Simulation summary

According to LDA, Th2Se3S3 (Pm) has a conduction-band effective mass of 0.51 m_0.